Formula & Symmetry & Case & Functional & Remark & Result \\
\hline
monoclinic P21/c HfO2 with 6.25% cation-site Sc doping and 1.56% of O sites vacant for charge compensation & - & film constrained in plane to the (001) net of the polar phase, biaxially strained by -1%, own lowest-energy orientation, alloy modeled by one Hf30Sc2O63 SQS & r²SCAN+rVV10 & - & average Bader charge per Sc atom 2.10 e; average Bader charge per Hf atom 2.71 e; average Bader charge per O atom -1.36 e \\
silicon carbide & No. 186 & substitutional Sc on the Si site at the (6,2) double Shockley stacking fault on the (0001) plane, 4H stacking, Zhdanov indices ordered towards the Si face, total charge -1 e & r²SCAN (VASP) & - & net atomic charge of Sc from Bader analysis, site nearest the fault plane 1.7 e; minimum Sc–C separation for the site nearest the fault plane 2.102 Å; distance of the Sc atom from its nominal position when occupying the site nearest the fault plane 0.01 Å; Bader charge on Sc in the bulk-like region far from the fault 1.7 e; distance from Sc to its nearest C neighbor in the bulk-like region far from the fault 2.107 Å; distance of the Sc atom from its ideal site in the bulk-like region far from the fault 0.07 Å \\
reaction Ir(C2H4)2(acac)* → Ir(C2H4)(acac)* + C2H4* on Ir(211) precovered with 4.4 Al per nm² & - & 1.82 nm² cell, acac: acetylacetonate & r²SCAN+rVV10//rev-vdW-DF2 & the same calculation in rev-vdW-DF2 missed its lab check on clean surfaces' barriers; DFT didn't follow the whole path; the clean surface's value is doubtful; it binds differently on the clean surface & ΔETS relative to the clean surface (gas-phase reference for both) 0.03 eV \\
amorphous SiO2 with 4.1 Si-CH3 per nm² & - & C atom (in a molecule with no bond to the surface; bonded to 3 H and C) of intact adsorbed Si(nPr)(OMe)3, coverage 0.69 per nm² & HSE06 ΔSCF on r²SCAN+rVV10 geometries & not checked against measurements; one small patch, and a learned potential made the glass & core-level C 1s binding-energy shift (relative to C bonded to 3 H and C in gaseous Si(nPr)(OMe)3) -0.98 eV \\
OH on S's site in free-standing monolayer 1T-PtS2 & - & - & r²SCAN+rVV10 & a lower bound, as the guest's own compounds aren't counted; not checked against measurements & formation energy of the defect in its neutral state, Pt-rich, with O from O2 gas and H from H2 gas -1.10 eV; formation energy of the defect in its neutral state, S-rich, with O from O2 gas and H from H2 gas -0.54 eV \\
cubic gallium arsenide & - & vacancy-mediated Si diffusion on the Ga sublattice, path: the lowest for long-range travel, charge -2 & DFT (PBEsol) & - & activation energy for migration 2.14 eV \\
Si(100)-(2×1), with one H on each dimer atom & - & band of the C-H stretch of CH2 bonded to C and N (the lower in wavenumber of 2 such; one mode per cell) at the reacting site after the step Si-H* + Hf(NEtMe)4 → Si-NEtMe* + HfH(NEtMe)3, 1.2 nm² cell & r²SCAN+rVV10 & the product may have lower forms & mean length of the bonds involved in the stretch 1.105 Å; Cartesian IFC between the bonded atoms in the bond direction 26.4 eV/Å² \\
pentatitanium trisilicide(10-11) slab & No. 193 & outer planes as cut: Ti/Si/Ti2/Si at depths of 0.0/0.1/0.7/1.2 Å & optB88-vdW//rev-vdW-DF2 & not checked against measurements & γ_surf (at mid-range chemical potentials) 2.3 J/m² \\